Calculated properties

[r2SCAN] KSb(PO₄)₂ (C2/m): calculated minimum direct band gap = 3.95 eV
[r2SCAN+U] wolframite-type manganese molybdate (P2/c): calculated minimum direct band gap = 1.81 eV
[PBE] K2PtP2 (Cmcm): volume per atom = 25.5 Å^3/atom
[r2SCAN] Ti₅Be₄Zn (P4/mmm): volumetric mass density = 4.32 g cm⁻³, energy above the convex hull of competing phases = 39 meV per atom, cohesive energy Ec = 4.17 eV/atom, electronic density of states at the Fermi level N(EF) = 0.30 per eV per atom